- MgO in Fm-3m, Ti on Mg's site, charge +2, atom: Mg with 6 O at 2.05 to 2.15 Å, 3.0 Å from the defect: DFT (r2SCAN) ground-state partial charge on magnesium from Bader analysis 1.67 e, Mg Bader charge variation ΔQ with respect to the perfect lattice 0.00 e